Compound, Symmetry, System, Method, Remark, Result
dissociation of adsorbed Ta(CH3O)(NH3) to adsorbed Ta(CH3O) and NH3 on N-terminated ε-TaN(10-11), -, -, r2SCAN+rVV10//rev-vdW-DF2, this method puts whole depositions too far uphill, reaction energy with each species adsorbed separately -0.45 eV
"CNH2* decomposition to NH2* and C* over Si/Ti-terminated TiSi2(131) (C54 phase, a < b < c)", -, -, harmonic transition-state theory on optB88-vdW//rev-vdW-DF2, the same calculation in rev-vdW-DF2 missed its lab check on barriers; the surface itself rearranges, "log10 k_f(200 °C) in s⁻¹ 3.9; log10 k_f(300 °C) in s⁻¹ 5.6; log10 k_f(400 °C) in s⁻¹ 6.8; 300 °C reverse rate constant per site at unit coverages, log10(k/s⁻¹) 2.3"
alpha-quartz SiO2, P3221, "C on O's site next to C on O's site, charge +1, spin 1/2, about C1 symmetry", PBEsol on HSE06 geometries, this charge is never the stable one, total spin population on the C atoms 0.53 electrons; total spin population on the O atoms 0.18 electrons; total spin population on the Si atoms 0.29 electrons
amorphous form of InGaZnO4, -, "O atom (bonded to 1 In and 2 Ga; 3.42 Å from the defect) at interstitial H (charge +1; as a hydroxyl; nearest metals Ga at 2.5 Å, In at 2.6 Å, In at 2.8 Å, Zn at 2.8 Å and Ga at 2.8 Å)", r2SCAN, "not checked against measurements; a learned potential made the glass; without the cell's charged background, about 0.2 eV higher per unit of positive charge; with the core hole its sign may differ", initial-state O 1s core-level shift (CLS) from the mean O binding energy in the defect-free film 0.06 eV; initial-state oxygen 1s core-electron binding energy minus that of the same atom without the defect 0.14 eV
clean ruthenium (0001) surface, -, "reaction WF5* → WF4* + F* (further dissociation; following WF6 → WF5* + F*; the grafted W is bonded to three Ru of the surface), 1.01 nm² slab cell", transition-state theory on rev-vdW-DF2//r2SCAN+rVV10, not checked against measurements, log10(k/s⁻¹) at 100 °C 11.2; log10(k/s⁻¹) at 200 °C 11.6; log10(k/s⁻¹) at 300 °C 11.9; log10(k/s⁻¹) at 400 °C 12.1
(-111) facet of monoclinic HfO2 hydroxylated to 2.3 terminal and 2.3 bridging OH sites per nm², -, "band of the O-H stretch of OH bonded to Hf (one mode per cell) at the reacting site before the step O-H* + Hf(OMe)4 → O-Hf(OMe)3* + MeOH, lateral cell size 1.3 nm²", rev-vdW-DF2, -, mean length of the bonds involved in the stretch 0.972 angstrom
gas-phase dissociative electron attachment e⁻ + TiCl4(OMe2) → TiCl4⁻ + Me2O, -, -, ωB97M-V//ωB97X-D3(BJ), not checked against measurements, thermodynamic energy threshold E_thr at 0 K -2.70 eV
AlN, No. 186, "periodically ordered alloy containing 1 As_N per 8 N lattice sites, wurtzite phase, neutral Al8N7As cell with P3m1 symmetry, under uniaxial tensile stress in the [0001] direction", r2SCAN, -, strain energy at 1% tensile strain 1.1 meV per atom; strain energy at 2.5% tensile strain 6.9 meV per atom; strain energy at 5% tensile strain 27.0 meV per atom; strain energy at 7.5% tensile strain 59.4 meV per atom; strain energy at 8.8% tensile strain 79.6 meV per atom; strain energy at 10% tensile strain 101.9 meV per atom
a-Si3N4 with 4.3 NH2/nm² and 4.3 NH/nm², -, "reaction N-H* + benzaldehyde → N-(benzaldehyde·H)*, lateral cell area: 1.16 nm²", r2SCAN+rVV10, not checked against measurements; its edge-sharing tetrahedra may be unusually reactive; one patch of a glass that a learned potential made; the slab has a lower form, adsorbed-product state energy with respect to the isolated reactants -1.02 eV
amorphous Al2O3 with 7.2×10¹⁴ OH/cm², -, "reaction O-H* + Ru(EtCp)2 → O-Ru(EtCp)* + EtCpH (Ru(EtCp)2 = bis(ethylcyclopentadienyl)ruthenium) at a full inhibitor layer of acetic acid (bound by AcOH + OH* → C2H3O2* + H2O; 5.4 per nm²), lateral cell area: 1.11 nm²", rev-vdW-DF2//r2SCAN+rVV10, "not checked against measurements; crowded by its periodic images; from a constrained structure, not a true saddle; one patch of a glass that a learned potential made; the reference layer relaxed to a lower form; the slab has a lower form", activation barrier relative to the adsorbed state 6.20 eV
wurtzite-type AlN with scandium substituted on 25% of the cation sites, -, "-3% biaxially strained (0001) film, disorder represented by a single Al36Sc12N48 SQS, concerted polarization flip through the flat-layered hexagonal structure", r2SCAN, not checked against measurements, "polarization reversal barrier 534.4 meV per formula unit; ΔE(reversed − initial), same dopant site occupancy 4.1 meV per formula unit"
InBr2I⁺ → Br⁺ + InBrI in the gas phase, -, -, ωB97M-V//ωB97X-D3(BJ), not checked against measurements, energy of dissociation at 0 K 5.10 eV
Ge, -, "Pt_Ge defect, M_tot = 0 μ_B at q = 0, M_tot = 1 μ_B at q = -1", DD-r2SCAN, the spin is unsure; such values missed their lab check, "relaxation energy in charge state 0, from the equilibrium geometry of charge state -1 0.15 eV; Huang–Rhys factor for lattice relaxation after the charge-state change -1 → 0, evaluated in charge state 0 18; effective phonon energy ħΩ in charge state 0, along the 0/-1 configuration coordinate 9 meV; relaxation energy in charge state -1, from the equilibrium geometry of charge state 0 0.07 eV; Huang–Rhys factor for lattice relaxation after the charge-state change 0 → -1, evaluated in charge state -1 10; effective phonon energy ħΩ in charge state -1, along the 0/-1 configuration coordinate 7 meV"
pristine (100) surface of TiN, -, "RuO4 adsorbed on a full inhibitor layer of CF3COOH (bound by CF3COOH → C2O2F3* + ½ H2; 5.6 per nm²), lateral cell area: 1.78 nm²", rev-vdW-DF2//r2SCAN+rVV10, not checked against measurements; its electronic state is in doubt, molecular adsorption energy (negative if bound) -0.18 eV
Si, -, "Ar_i defect, neutral charge state", HSE06 (partly with r2SCAN force constants) + T-matrix and Boltzmann transport, the same calculation in r2SCAN missed its lab check, defect concentration n_d that lowers κ_L by 10% at 300 K 7.5e+18 cm^-3; defect concentration n_d that lowers κ_L by 50% at 300 K 1.2e+20 cm^-3
"orthorhombic antipolar HfO2 (space group No. 61, Pbca) containing yttrium on 6.25% and tantalum on 6.25% of its cation sites", -, "fully relaxed, single Hf28Y2Ta2O64 SQS", LDA, not checked against measurements, E − E_Pca2_1 -18.2 meV per formula unit